Simulation summary

Formula & System & Functional & Remark & Result \\
\hline
amorphous InGaZnO4 quenched at 270 K/ps & O atom (neighbours Zn at 1.96 Å (which has 2 O), Zn at 1.97 Å (4 O), In at 2.16 Å (6 O), In at 2.23 Å (5 O); 3.18 Å from the defect) at interstitial H (charge -1; as H on metal; nearest metals Zn at 1.6 Å, Ga at 2.4 Å, Ga at 2.6 Å, Zn at 3.3 Å and Zn at 3.4 Å) & HSE06 ΔSCF on r2SCAN geometries & not checked against measurements; a learned potential made the glass; usually not the lowest form at this charge; includes a lasting rearrangement of the glass; without the cell's charged background, about 0.2 eV higher per unit of positive charge & ΔEB(O 1s) with respect to the pristine-film O average 0.15 eV \\
monoclinic hafnium dioxide & pair made of a vacancy on the O sublattice and In incorporated on the Hf sublattice (VO–InHf), charge -2, spin 1/2, on the O site with 3 Hf at a mean 2.08 Å, about C1 symmetry, nucleus: Hf with 6 O at 2.10 to 2.24 Å, with the most spin & HSE06 & hardly checked against measurements for such a metal; the orbital term is left out, and may be large; the isotropic part lacks core polarization & smallest-magnitude principal value of the ¹⁷⁷Hf hyperfine tensor -11.4 MHz; intermediate-magnitude principal value of the ¹⁷⁷Hf hyperfine tensor -29.3 MHz; largest-magnitude principal value of the ¹⁷⁷Hf hyperfine tensor -46.2 MHz \\
adsorbate-free Si(100) with buckled Si-Si dimers in a p(2×2) arrangement & O atom (in OH; bonded to H, and to Si of the surface) of reacted SiMe3(OH) (split into C3H9Si (on Si) and OH (on Si)), adsorbate coverage of 0.85 per nm² & HSE06 ΔSCF on r2SCAN+rVV10 geometries & not checked against measurements; other products may be lower & core-level O 1s binding-energy shift (relative to O bonded to H and Si in gaseous SiMe3(OH)) -1.13 eV \\
amorphous Al2O3 with 7.2×10¹⁴ OH/cm² & reaction AlMe3 → AlMe2* + Me* (AlMe3 = trimethylaluminium) at a full inhibitor layer of aniline (bound by aniline + OH* → C6H6N* + H2O; 4.5 per nm²), less one molecule per cell,, 1.11 nm² surface unit cell & rev-vdW-DF2//r2SCAN+rVV10 & not checked against measurements; one patch of a glass that a learned potential made; the slab has a lower form & transition-state energy referenced to the reactants at infinite separation -0.41 eV; activation energy Ea referenced to the adsorbed state 0.43 eV; increase in TS energy caused by the inhibitor, relative to the uninhibited surface, each at its best site 0.63 eV; energy of the adsorbed products relative to the separated reactants -1.06 eV \\
the gas-phase reaction GaCl2(NiPr2) → GaCl2(NHiPr) + propene & - & CCSD(T)//PBE0-D3(BJ) & not checked against measurements & enthalpy of activation at 298 K (one step) 295.2 kJ/mol \\
otherwise clean silicon (001)-(2×1) surface whose top atomic layer is germanium & reaction C2H5* → H* + C2H4(g) (β-hydride elimination; the group's β H atom goes to a surface Ge atom that is two bonds from its site) at the two atoms of one dimer (Ge-C2H5 and Ge-H), surface cell area 2.36 nm² & r2SCAN+rVV10 & not checked against measurements; a spin crossing wasn't calculated; a state with two lone dangling bonds may have a lower, spin-polarized form & forward reaction barrier, Ea,fwd 1.80 eV; reverse reaction barrier relative to the adsorbed product state 0.49 eV \\
methyl-functionalized amorphous SiO2 (model of SiOCH) with 2.8 Si-CH3/nm² and 1.4 OH/nm² & reaction O-[C3H9Si]* + Hf(NMe2)4 → O-Hf(NMe2)3* + [C3H9Si]NMe2 (Hf(NMe2)4 = tetrakis(dimethylamido)hafnium) at a full inhibitor layer of (dimethylamino)trimethylsilane (bound by SiMe3(NMe2) + H* → SiC3H9* + C2H7N; 0.7 per nm²), 1.45 nm² surface unit cell & HSE06-D3(BJ)//r2SCAN+rVV10 & not checked against measurements; an unconfirmed saddle; one patch of a glass that a learned potential made; the slab may have a lower form & transition-state energy referenced to the reactants at infinite separation 0.65 eV; activation energy Ea referenced to the adsorbed state 1.61 eV \\
monoclinic ZrO2(-111) ALD starting surface with 4.5 bridging hydroxyls (OH) per nm² & reaction OH* + CF3COOH → O2CCF3* + H2O (surface group's replacement), surface cell area 1.33 nm² & rev-vdW-DF2//r2SCAN+rVV10 & not checked against measurements; a more strongly bound state lies off this path & adsorption energy of the reactant before it reacts (negative values mean binding) -1.12 eV \\
Ga2O3 in the amorphous phase & Ga atom (bonded to 5 O; 3.77 Å from the defect) at an O vacancy holding one H (charge -1; as H on metal; the missing O was bonded to 3 Ga; nearest metals Ga at 1.3 Å, Ga at 1.8 Å, Ga at 2.5 Å, Ga at 3.0 Å and Ga at 3.1 Å) & r2SCAN & not checked against measurements; a learned potential made the glass; metals trap two of the electrons, and in HSE06 such forms are almost never as stable as charge +1; without the cell's charged background, about 0.2 eV higher per unit of positive charge; with the core hole its sign may differ & initial-state Ga 1s core-level binding energy shift relative to the Ga average in the defect-free film 0.41 eV; change in the atom's initial-state Ga 1s binding energy on introducing the defect 0.39 eV \\
Ta(CH3O)2* → Ta(CH3O)* + CH3O* on Si-terminated TaSi2(10-12) & - & harmonic transition-state theory on optB88-vdW//rev-vdW-DF2 & the same calculation in rev-vdW-DF2 missed its lab check on barriers & log10(kf/s⁻¹) at 200 °C 11.4; log10(kf/s⁻¹) at 300 °C 11.7; log10(kf/s⁻¹) at 400 °C 11.9; log₁₀(k_−1/s⁻¹), reverse step, per site with θ = 1 for each reacting adsorbate, T = 300 °C 10.4 \\
cyclo[CCCH(O)CHCHCH] adsorbed on Ru(10-15) & - & rev-vdW-DF2 & - & net atoms-in-molecules (AIM) charge of the adsorbate -1.31 e; Δφ on adsorption at 1.35 nm² per adsorbate -0.39 eV; largest harmonic frequency of the adsorbed species 3046 1/cm \\
the gas-phase dissociative electron attachment e⁻ + TaBr2 → TaBr⁻ + Br & - & r2SCAN-D4//ωB97X-D3(BJ) & not checked against measurements; includes a large, rough spin-orbit shift; a ground state's spin is unsure & thermodynamic threshold energy at 0 K 3.44 eV \\
clean (110) surface of molybdenum & surface Mo atom (bonded to H and 10 Mo, and to 2 C of the adsorbate; 0.1 Å above the adsorbate-free surface's top heavy atom) beside reacted EtI (split into C2H5 (on Mo) and I (on Mo)), adsorbate coverage of 0.89 per nm² & r2SCAN on r2SCAN+rVV10 geometries & other products may be lower & ground-state Bader charge of Mo 0.21 e; q_Bader(Mo) with the core hole (hole charge included) -0.22 e \\
GaN in the flat-layer P6_3/mmc-type hexagonal structure (planarity imposed), 16.7% of cation sites occupied by La & pinned to the wurtzite polymorph's (0001) surface mesh, biaxial in-plane strain of 0%, cation disorder from a single Ga40La8N48 SQS & PBEsol & not checked against measurements & a 3.316 angstrom; unit-cell parameter c 5.451 angstrom \\
the reaction AlCpI2* → AlI2* + (Cp)* on Al/Co-terminated CoAl(110) & - & harmonic transition-state theory on rev-vdW-DF2 & this method missed its lab check on barriers; a bond is so stretched that an adsorbate may be little more than its pieces; close to its periodic image, so may depend on the cell's size; the barrier may be far too high, as the path may not begin at the reactant's lowest pose; only an estimate, as no saddle converged & log10(kf/s⁻¹) at 200 °C 5.5; log10(kf/s⁻¹) at 300 °C 6.9; log10(kf/s⁻¹) at 400 °C 7.9 \\
sinoite (disilicon dinitride oxide) & Au incorporated on the Si sublattice (AuSi) & r2SCAN & the spin is unsure & unpaired electron number in the q = +2 state 1; unpaired electron number in the q = 0 state 1; unpaired electron number in the q = -1 state 0.0; unpaired electron number in the q = -2 state 1; unpaired electron number in the q = -3 state 0.0; unpaired electron number in the q = -5 state 0.0 \\
clean (111) surface of copper & Cl atom (bonded to Mo, and to 2 Cu of the surface) of intact adsorbed MoO2Cl2, adsorbate coverage of 1.14 per nm² & r2SCAN ΔSCF on r2SCAN+rVV10 geometries & not checked against measurements; partly dissociated, with a bond stretched by over 18%; at best metastable, as a reacted form is lower & Cl 2p3/2 core-electron binding energy shift (ΔCEBE) relative to Cl bound to Mo in an isolated MoO2Cl2 molecule once the adsorbate-free substrate's work function is added -3.51 eV; initial-state contribution to the Cl 2p3/2 core-level shift relative to Cl bonded to Mo in gas-phase MoO2Cl2, with the work function of the adsorbate-free surface added -0.62 eV; final-state term of ΔBE(Cl 2p3/2) vs. Cl bonded to Mo in gas-phase MoO2Cl2, after adding the work function Φ of the adsorbate-free surface -2.89 eV \\
pristine TiN(100) & benzotriazole adsorbed, surface cell area 1.16 nm², p = 10 Pa & transition-state theory on rev-vdW-DF2//r2SCAN+rVV10 & not checked against measurements & log10 θeq of the intact molecule at 250 °C, neglecting reactions -1.8 \\
aqueous cleavage of the Si-C bond of Si(OH)3-CH2Cl (a cluster model of a low-k film, as made or after a plasma) by water & associative reaction in pure water with 3 more waters included explicitly & LC-ωPBE-D3(BJ)/SMD//B3LYP-D4 & this method missed its lab check & G_rel of the reactant complex (RC) at 25 °C, with the infinitely separated reactants set to zero 9.3 kJ/mol; ΔG(INT) vs. separated reactants (adduct, 25 °C) 59.7 kJ/mol; Gibbs energy at 25 °C of the second activated complex (Si–C bond scission and 2 hydrogen transfers) taking the separated reactants as zero 183.9 kJ/mol; ΔG(separated reactants → product complex) at 25 °C -81.5 kJ/mol \\
β-Si3N4(0001) slab carrying 6.0 OH and 6.0 NH surface groups per nm² & dimethylbis(methylcyclopentadienyl)hafnium adsorbed, 1.50 nm² surface unit cell & transition-state theory on ωB97M-V//r2SCAN+rVV10 & not checked against measurements; the slab has a lower form & Arrhenius E_des for intact molecular desorption at 250 °C 0.78 eV; log10 of the molecular desorption rate constant in s⁻¹ at 150 °C 8.6; log10 of the molecular desorption rate constant in s⁻¹ at 250 °C 10.4; log10 of the molecular desorption rate constant in s⁻¹ at 350 °C 11.6; log10 of the molecular desorption rate constant in s⁻¹ at 450 °C 12.5 \\
bare rutile SnO2(110) & ligand transfer O* + CCl4 → O-CCl3* + Cl*, which hands Cl to a top Sn atom (originally bonded to 5 O), 1.29 nm² cell & r2SCAN+rVV10 & sensitive to the slab's thickness; the saddle covers only part of the step; the saddle may be that of another motion & zero-point vibrational energy correction to the barrier from the adsorbed state 0.00 eV; zero-point energy correction to the transition-state energy, relative to the separated reactants 0.03 eV \\
gas-phase reaction C6H5NH2 + Si(NH2)4 → NH3 + Si(NH2)3(NHC6H5) & second reactant: a molecular model of an amino group; surface modeled: silicon nitride & PW6B95-D3(BJ)//ωB97X-D3(BJ) & not checked against measurements & ΔrH(298 K) -4.2 kJ/mol \\
Sb-doped 4H-SiC (P6₃mc, 1.0×10²¹ cm⁻³, 2.08% of Si sites substituted) & neutral impurity under periodic boundary conditions, hexagonal-layer site surrounded by 4 C, site-symmetry group 3m, cell held at the undoped r2SCAN lattice, without spin-orbit coupling & HSE06 on r2SCAN geometries & this method missed its lab check; another form is close in energy, and other methods may prefer it & theoretical Eg(charged) − Eg(neutral) for the undoped host with as many extra electrons in jellium -0.034 eV; electron optical effective mass (undoped host, same electron concentration, jellium background) 0.416 m_0; unscreened plasma frequency of the undoped host with the same number of electrons in a jellium background 1.83 eV \\
non-crystalline In–Ga–Zn oxide with [In]:[Ga]:[Zn] = 1:1:4 & O atom (bonded to 1 Ga and 2 Zn; 2.07 Å from the defect) at interstitial H (charge +1; as a hydroxyl; nearest metals Zn at 2.5 Å, Zn at 2.5 Å, In at 2.6 Å, Zn at 2.7 Å and In at 2.7 Å) & HSE06 on r2SCAN geometries & such values missed their lab check; a learned potential made the glass; includes a lasting rearrangement of the glass & oxygen-17 quadrupolar coupling C_Q 4.03 MHz \\